Calculated properties

Within ωB97X-D3(BJ), the product complex of the gas-phase abstraction Ru(PhEt)(chd) + F → Ru(cyclo[CH2CHCHCHCHCH])(PhEt) + HF (doublet; PhEt: ethylbenzene, chd: 1,3-cyclohexadiene) is found to have a S_rel (298 K, 1 bar, separated reactants as zero) of -95.8 J/(mol K), a net charge of the first reactant fragment from Hirshfeld population analysis of 0.23 e and a summed atomic spin populations Σρ_spin of the reactant 1 fragment of 1.00. SiHCl3* → SiCl3* + H* on I-precovered, Si-terminated NbSi2(10-12) (5.2 I/nm²) (surface cell area 1.53 nm²) was studied in optB88-vdW//rev-vdW-DF2 (remark: the same calculation in rev-vdW-DF2 missed its lab check on clean surfaces' barriers; the surface itself rearranges), where its activation energy (E_a) relative to the adsorbed reactant state equals 0.96 eV. Within transition-state theory with Eckart tunneling on ωB97M-V//ωB97X-D3(BJ), IrCl(CO)2 + N2O → IrOCl(CO)2 + N2 (O transfer, gas phase) (remark: this method missed its lab check on rates; part of the path wasn't followed, so the barrier may be higher; needs a change of spin, so may be far slower; strong spin-orbit coupling is left out; a far lower saddle may exist) is found to have a log10(k_∞/cm³ molecule⁻¹ s⁻¹) at 100 °C on the singlet surface of -25.3, a log10(k_∞/cm³ molecule⁻¹ s⁻¹) at 200 °C on the singlet surface of -22.7, a log10(k_∞/cm³ molecule⁻¹ s⁻¹) at 300 °C on the singlet surface of -20.9 and a log10(k_∞/cm³ molecule⁻¹ s⁻¹) at 400 °C on the singlet surface of -19.7. adsorbed Re cluster of size n = 5 on an isolated MoS2 monolayer with a 1/16 fraction of S vacancies in its top S plane (lowest-lying isomer found, unreacted with the support) was studied in r²SCAN+rVV10 (remark: this method missed its lab check; each separated part has a vacancy of its own; rests on an intact structure that is metastable against reacting with the surface), where its −E_form per atom of the adsorbed cluster, relative to isolated adatoms (positive = stable) equals 0.42 eV, its energy cost of splitting off one atom as an isolated adatom equals 0.23 eV and its fragmentation energy, N → 3 + 2 atoms, both fragments adsorbed equals 2.41 eV. Within LAK on r²SCAN geometries, a Ga atom (neighbours O at 1.80, 1.83 and 1.87 Å; H at 1.64 Å; nearest metal Zn at 3.12 Å; 1.64 Å from the defect) at an O vacancy holding one H (charge +1; as H on metal; the missing O was bonded to 3 In and 1 Ga; nearest metals Ga at 1.9 Å, In at 2.3 Å, In at 2.5 Å, In at 2.8 Å and In at 3.5 Å) in a-In–Ga–Zn–O with cation ratio In:Ga:Zn = 10:1:1 (remark: such values missed their lab check; a learned potential made the glass) is found to have a ⁷¹Ga quadrupolar coupling constant C_Q of -8.7 MHz and an electric-field-gradient (EFG) asymmetry η of 0.46. octafluorocyclobutane adsorbed on fluorinated β-Ga2O3(010), with 2.9 terminal F and 8.7 bridging F per nm² (not dissociated, surface concentration 0.73E14 cm-2) was studied in r²SCAN+rVV10 (remark: the surface is metastable, as it has a lower form), where its deformation energy of the surface equals 0.02 eV, its molecular deformation energy on adsorption equals 0.03 eV, its interaction energy (E_int) of the distorted fragments, adsorbate and surface equals -0.77 eV and its E_ads,nl (nonlocal dispersion part of the adsorption energy) equals -0.39 eV. a 4-atom Pt cluster on bare NiAl(110) (lowest flat-lying form) was studied in r²SCAN+rVV10, where its shortest Pt-Pt bond length in the cluster equals 2.68 Å, its d_min(Al_surf) equals 2.39 Å, its cluster charge by Bader (QTAIM) partitioning equals -4.24 e, its cluster net spin magnetic moment from Hirshfeld analysis equals 0.0 Bohr magnetons and its metal–support adhesion energy of the whole cluster, with the free cluster held in its adsorbed shape (positive if bound) equals 15.03 eV. Within HISS, interstitial Ga atom in the vicinity of the a-HfO2/a-In3GaZn2O8 interface (2.6 Å into the amorphous In3GaZn2O8 from interface 2, bonded to 4 O at charge +3, Fermi level at the VBM of amorphous In3GaZn2O8, against α-Ga) (remark: one site in one model; includes a wider rearrangement of the stack; a hybrid's energy for a metal is a doubtful reference; not checked against measurements) is found to have a ΔH_f (q = +3) of -9.32 eV. Within r²SCAN+rVV10, initially clean GaN(10-10) after adsorption of 6.1 H atoms per nm² (0.99 nm² surface cell) is found to have a change in the vacuum level from the unmodified surface, with potentials aligned deep in the slab of -0.08 eV. gaseous In(OH)(Me-amd)2⁺ (doublet, cation of: bis(N,N'-dimethylacetamidinato)(hydroxo)indium) was studied in ωB97X-D3(BJ), where its largest nitrogen–indium–oxygen bond angle equals 137 °. Within DFT (r2SCAN), interstitial O paired with Cu substituting for Ru in cubic RuAl (space group Pm-3m, no. 221) (CsCl-structured host, 108-site supercell, separation 2.31 Å, disjoint first-neighbour shells, local environment of O: 2 Al, 1 Ru) is found to have a change in total relaxation volume on association of the two defects of 0.7 Å3, a greatest distance moved by a host atom of 0.30 Å, a QTAIM atomic charge q(Cu) of -0.50 e, a shortest Cu-Al interatomic distance of 2.54 Å, a distance of the copper atom from its nominal lattice position of 0.18 Å and a QTAIM atomic charge q(O) of -1.45 e. Within HSE06 on r²SCAN geometries, a Zn atom (neighbours O at 1.92, 1.97 and 2.27 Å; H at 1.59 Å; nearest metal Zn at 2.56 Å; 1.59 Å from the defect) at interstitial H (charge -1; as H on metal; nearest metals Zn at 1.6 Å, Zn at 1.7 Å, In at 3.0 Å, Zn at 3.0 Å and In at 3.1 Å) in amorphous ternary oxide containing indium and zinc in a mole ratio of 1 to 3 (remark: such values missed their lab check; a learned potential made the glass; the structure isn't a minimum in HSE06; usually not the lowest form at this charge) is found to have a ⁶⁷Zn quadrupolar coupling constant C_Q of 45.3 MHz and an electric-field-gradient (EFG) asymmetry η of 0.75. Co incorporated on the Si sublattice in sinoite (Si2N2O) (spin magnetic moments of 4 and 3 μB in charge states -1 and -2, respectively) was studied in DFT (r2SCAN) (remark: this method missed its lab check), where its ε(−1/−2) − E_v equals 3.19 eV and its E_c − ε(−1/−2) equals 2.44 eV. The reaction Cu* + Cl* + H2O(g) → Cu vacancy + Cu(OH)(g) + HCl(g) at a top Cu atom (originally bonded to 3 Cl) on CuCl(110) surface (1.60 nm² surface cell) was studied in rev-vdW-DF2//r²SCAN+rVV10 (remark: r2SCAN+rVV10 missed its lab check on which materials etch; the whole slab distorted, so it may not be the real surface), where its ΔE_rxn per atom removed (overall reaction) equals 3.72 eV. Within r²SCAN+rVV10, a surface O atom (bonded to 2 Zr, and to Si of the adsorbate; 0.1 Å above the adsorbate-free surface's top heavy atom) beside reacted SiMe3Cl (split into C3H9Si (on O) and Cl (on Zr)) on ZrO2(001) (monoclinic, clean surface) (coverage 0.93 × 10¹⁴ cm⁻²) (remark: the surface is metastable, as it has a lower form; other products may be lower) is found to have a length of the shortest oxygen–zirconium bond of 2.09 Å, a maximum O–Zr bond length of 2.29 Å and a bond length between surface O and adsorbate Si of 1.69 Å. Within PBEsol ΔSCF on r²SCAN+rVV10 geometries, a C atom (in C8H21N2Si; bonded to 3 H and C; one of 4 alike) of reacted SiH2(NEt2)2 (split into C8H21N2Si (on N and Si) and H (on Si)) on bare β-Si3N4(0001) (coverage 0.67 per nm²) (remark: not checked against measurements; the surface is metastable, as it has a lower form; other products may be lower) is found to have a ΔBE(C 1s) relative to the C bonded to 3 H and C in gaseous bis(diethylamino)silane of 0.61 eV. Within HSE06-D3(BJ)//r²SCAN+rVV10 with a CCSD(T) cluster correction, the etch step (*Si)2(*SiH)Si(NH2) + HBr(g) → (*Si)2(*SiH)SiBr + NH3(g) (HBr replacing NH2) on dimerized Si(100)-(2×1) with one NH2 at the same end of every dimer in the row and one H at the opposite end (1.18 nm² surface cell) (remark: r2SCAN+rVV10 missed its lab check on barriers; a higher saddle may lie on the way; a lower path may exist; the saddle covers only a later part of the step; the saddle covers only part of the step) is found to have a reverse activation barrier with respect to the adsorbed final state of 0.53 eV. the formation of [Pb(C3H2O4)2(H2O)]²⁻ from [Pb(C3H2O4)(H2O)3] and C3H2O4²⁻ with release of 2 H2O in aqueous solution (ligand, in any protonation state: malonate) was studied in DLPNO-CCSD(T)/CBS//B3LYP-D4 plus ωB97M-V/SMD solvation with no outer waters (remark: the same calculation in ωB97M-V/SMD missed its lab check; the method's mean absolute error on like measurements is 9.5 log units), where its log K for binding at 25 °C equals 9.6. H interstitial in amorphous In-Ga-Mg-O (In:Ga:Mg = 1:1:1) (E_F at the CBM, referenced to ½H2) was studied in DFT (r2SCAN) (remark: a learned potential made the glass; not checked against measurements), where its standard deviation across samples of the minimum formation energy over all sites, charge +1 equals 0.22 eV and its standard deviation of the per-sample minimum formation energy over sites for q = -1 (non-hydride configurations excluded at q = -1) equals 0.05 eV. A defect pair of C incorporated on the N sublattice and Ti incorporated on the Al sublattice in AlN (charge -1, spin 1/2, about Cs symmetry, nucleus: C with 3 Al at 1.89 to 1.92 Å and 1 Ti at 1.93 Å, part of the defect, 1.93 Å from the atom with the most spin) was studied in hybrid DFT (HSE06), where its isotropic ¹³C hyperfine coupling constant equals -12.0 MHz, its ¹³C anisotropic hyperfine parameter b (A∥ = a + 2b) equals 1.33 MHz, its Voronoi spin population of the atom equals -0.021 electrons, its s contribution to the site's PAW-sphere spin magnetisation equals -0.002 electrons and its net p-electron spin within the atom's projector augmented-wave sphere equals -0.018 electrons. the reaction Ir(MeCp)(cod)* → Ir(cod)* + (MeCp)* on Ir(111) precovered with 5.6 CO per nm² (1.61 nm² cell, cod: 1,5-cyclooctadiene) was studied in rev-vdW-DF2 (remark: this method missed its lab check on clean surfaces' barriers; DFT didn't follow the whole path), where its activation energy (E_a) relative to the adsorbed reactant state equals 1.27 eV and its E_a,app (from the gas-phase reactant) equals 0.16 eV. Within r²SCAN on r²SCAN+rVV10 geometries, a C atom (in CH3O; bonded to 3 H and O) of the adsorbed product of the step MeOH → OMe* + H* (MeOH dissociates at a bond to H) on (2×2)-O/Ru(0001) (0.25 ML, hcp hollow) (coverage 0.99 × 10¹⁴ cm⁻²) (remark: the product may have lower forms) is found to have a ground-state Bader charge of C of 0.49 e, an atoms-in-molecules (AIM) charge on C with the core vacancy present and its charge counted of -0.62 e and a gain in QTAIM electron population of the adsorbate due to the core hole (exaggerates the charge transfer) of 0.45. Nb incorporated on the Mg sublattice in orthorhombic ordered Mg0.5Zn0.5O (space group Pmc21, no. 26) (chemically ordered alloy) was studied in DD-RSH-CAM (remark: a further charge may be stable), where its highest stable charge state equals 3 e and its lowest stable charge state equals 0.00 e. the WCl6* → WCl5* + Cl* step on Si-terminated t-WSi2(112) at a N(CH3)2 precoverage of 3.2 nm⁻² (surface cell area 1.24 nm²) was studied in harmonic transition-state theory on rev-vdW-DF2 (remark: this method missed its lab check on clean surfaces' barriers; any barrier to entering the layer is left out; may be too fast, as any rise to the separated fragments isn't counted), where its common logarithm of the reaction probability per surface collision from the gas phase at 300 °C, layer blocking not included equals 0.0. Within r²SCAN + T-matrix and Boltzmann transport, Fe incorporated on the Al sublattice in AlSb (charge q = 0, 2S = 5, n_def = 1×10²⁰ cm⁻³, T = 300 K, BTE-RTA) (remark: this method missed its lab check; leaves out scattering by the defect's spin or reorientation) is found to have a 50% accumulation frequency of the lattice thermal conductivity of 1.4 THz and a phonon mean free path Λ corresponding to a normalized cumulative thermal conductivity of 50% of 240 nm. Within harmonic transition-state theory on r²SCAN+rVV10//rev-vdW-DF2, CH3C(O)CHC(CH2)O* → CH3C(O)CHCCH2* + O* on Si-terminated IrSi(011) (b < a < c) with 15.3 Si nm⁻² preadsorbed (surface cell area 1.57 nm²) (remark: the same calculation in rev-vdW-DF2 missed its lab check on clean surfaces' barriers; the surface itself rearranges; the barrier may be too high, as the path starts above the reactants' lowest state; the layer is metastable) is found to have a log₁₀(k_−1/s⁻¹), reverse step, per site with θ = 1 for each reacting adsorbate, T = 300 °C of -6.2. Y on Al's site next to a vacancy of O in α-Al2O3 (space group R-3c) (charge +1, spin 1/2, about C1 symmetry, nucleus: O with 4 Al at 1.88 to 2.09 Å, 1.94 Å from the atom with the most spin) was studied in PBEsol on HSE06 geometries, where its ¹⁷O Fermi contact term equals -17.1 MHz, its uniaxial hyperfine constant b of the oxygen-17 nucleus (A∥ = a + 2b) equals -3.80 MHz, its e²qQ/h for ¹⁷O equals 1.04 MHz and its Voronoi spin population of the atom equals 0.030 electrons. Within LAK on r²SCAN geometries, InGaZnO4 in the R3m structure with 11.1% Ce occupancy of the Zn positions (dopant density 1.4×10²¹ cm⁻³) (non-SOC calculation, crystal with distinct Ga and Zn layers, ordered array of charge-neutral dopants, undoped lattice constants from r2SCAN) (remark: the same calculation in HSE06 missed its lab check) is found to have a free-carrier optical mass for light polarised along c (rigid-band host, equal electron concentration) of 0.518 mₑ and an optical mass tensor component normal to c for undoped host bands rigidly filled to the same electron density of 0.444 mₑ. Within PBEsol (partly with r²SCAN force constants) + T-matrix and Boltzmann transport, Au on In's site in ZnInGaO4 (space group R3m) (ordered model, neutral, 1e20 defects/cm³, averaged over directions) (remark: the same calculation in r2SCAN missed its lab check; the real, disordered material conducts heat much less well; probably a little high, from the phonon mesh) is found to have a relative reduction in κ_ph (300 K) of 15 % and a thermal resistivity increment ΔW (300 K) of 7.7 m K/kW. A defect pair of Ca incorporated on the Hf sublattice and a missing O atom in monoclinic HfO2 (O site (3 × Hf, 2.04–2.14 Å), q = 0) was studied in DFT (r2SCAN), where its average Bader charge of 2 O atoms 3.1 Å from the defect center (higher-valued of 2 types at that distance) equals -1.31 e, its Hf Bader charge (one atom, 3.2 Å from the defect center) equals 2.60 e, its mean Bader charge on 2 O atoms at 3.2 Å from the defect centre equals -1.35 e, its O Bader charge (one atom, 3.3 Å from the defect center) equals -1.36 e, its Hf Bader charge (one atom, 3.7 Å from the defect center) equals 2.65 e and its O Bader charge (one atom, 4.1 Å from the defect center) equals -1.36 e. H3O⁺-assisted cleavage of the Si–N bond by H3PO4 in water for the Si(CH2SiH3)(OH)2-NHSiH3 cluster model of SiCN (1 M pre-complexed etchant, +3 explicit H2O, associative route) was studied in ωB97M-V/SMD//B3LYP-D4 (remark: this method missed its lab check), where its reactant-complex free energy at 25 °C, referenced to the free reactants equals 13.6 kJ/mol, its ΔG‡(TS1) vs. separated reactants (Si–O formation, 25 °C) equals 43.8 kJ/mol, its G_rel of the intermediate (adduct, 25 °C, separated reactants as reference) equals 13.6 kJ/mol and its Gibbs free energy of the product complex relative to the separated reactants at 25 °C equals -49.3 kJ/mol. An In atom (bonded to 6 O at 2.05 to 2.36 Å) in a-In–Ga–Zn–O with cation ratio In:Ga:Zn = 3:1:1 (pristine, quenched model 7) was studied in DFT (r2SCAN) (remark: such values missed their lab check, which had only other elements; a learned potential made the glass), where its ¹¹⁵In NMR quadrupolar coupling parameter C_Q equals 286 MHz and its electric-field-gradient (EFG) asymmetry η equals 0.53.